DFT results

Pd3In (Pm-3m) (+2.4% biaxial strain in the (110) plane) was studied in rSCAN, where its density of states within about 0.2 eV of the Fermi level equals 0.750 states/eV per atom, its mean Fermi velocity equals 3.738 10⁵ m/s, its energy relative to the unstrained cell equals 12.62 meV/atom and its mean in-plane stress, positive in tension equals 5.204 GPa. Au3In (I4/mmm) was studied in WC, where its density of states within about 0.2 eV of the Fermi level equals 0.317 states/eV per atom and its mean Fermi velocity equals 10.60 10⁵ m/s. Within BEEF-vdW, tetragonal Ir4AuSn5 (P4/mmm) (remark: doubtful) is found to have a density of states within about 0.2 eV of the Fermi level of 0.606 states/eV per atom. Within r²SCAN, Mn3Co4Al (Cmmm) (+2.25% biaxial strain in the (001) plane, other dimensions held) is found to have a density of states within about 0.2 eV of the Fermi level of 0.654 states/eV per atom, a spin polarisation near the Fermi level of 61.18 % and a largest spin moment on one atom of 3.064 μB. Within HSE06+D3(BJ), monoclinic SnPt2STe4Se (Cm) (sheared by +3% between the [001] and [010] axes) is found to have a density of states within about 0.2 eV of the Fermi level of 0.099 states/eV per atom. Ba2Li6In (P-3m1) (+3% uniaxial strain along [0001]) was studied in r²SCAN (remark: doubtful: the k-mesh, or the interpolation on it, may be too coarse), where its density of states within about 0.2 eV of the Fermi level equals 0.494 states/eV per atom. Within TM, Pd2Zn3 (P-3m1) (+3% biaxial strain in the (0001) plane) is found to have a density of states within about 0.2 eV of the Fermi level of 0.373 states/eV per atom, an energy relative to the unstrained cell of 15.40 meV/atom and a mean in-plane stress, positive in tension of 5.692 GPa. Within r²SCAN, Ti2Pt3 (Immm) is found to have a density of states within about 0.2 eV of the Fermi level of 0.803 states/eV per atom. IrCoAl2 (P4/mmm) (+2% biaxial strain in the (001) plane) was studied in PBEsol, where its density of states within about 0.2 eV of the Fermi level equals 0.321 states/eV per atom, its mean Fermi velocity equals 3.974 10⁵ m/s, its spin polarisation near the Fermi level equals 16.15 %, its largest spin moment on one atom equals 0.319 μB, its energy relative to the unstrained cell equals 11.50 meV/atom and its mean in-plane stress, positive in tension equals 7.432 GPa. orthorhombic Ti4AlGa (Cmmm) (lattice fixed to that of V4AlGa) was studied in r²SCAN, where its density of states within about 0.2 eV of the Fermi level equals 0.831 states/eV per atom. Within BEEF-vdW, hexagonal Y3Pt2Hg3 (P-62m) is found to have a density of states within about 0.2 eV of the Fermi level of 0.663 states/eV per atom. Within SG4, orthorhombic Ni3AgCuGa3 (Pmm2) (+1.5% (100) biaxial strain) is found to have a density of states within about 0.2 eV of the Fermi level of 0.502 states/eV per atom.